{"compound": "ZnMnPCl", "space_group": "No. 160", "method": "LDA", "remark": "not the ground state; doubtful: it includes the strain energy of another functional's geometry", "ΔH_f [eV atom⁻¹]": -0.13}
{"compound": "TiTaAlC", "space_group": "P-3m1", "method": "r²SCAN", "ΔH_f [eV atom⁻¹]": -0.73}
{"compound": "ordered W₀.₅Mo₀.₅Se₀.₂₅S₀.₇₅Te", "system": "two-dimensional structure", "method": "GGA-PBE", "ΔH_f [eV atom⁻¹]": -0.42}
{"compound": "cesium thallium trichloride", "space_group": "No. 225", "method": "PET-OMat-S (machine-learned potential)", "ΔH_f [eV atom⁻¹]": -1.50}